Simulation summary

Ir(111) on MgTiO3(10−14) (ilmenite structure) was studied in r2SCAN+rVV10 with HSE06 band edges, where its φ$_{Bn}$ equals 1.48 eV.
Within DFT-r2SCAN, interfacial La occupying the Ni site in the NiSi$_{0.5}$Ge$_{0.5}$(010)/Si$_{0.5}$Ge$_{0.5}$(001) junction (1.62×10¹⁴ cm⁻²) (remark: another sort of site lies lower; a nearly equal site gives another shift; an idealized interface; this method failed its lab check) is found to have an n-type Schottky barrier Φ$_{Bn}$ of 0.55 eV and a Φ$_{Bp}$ of 0.05 eV.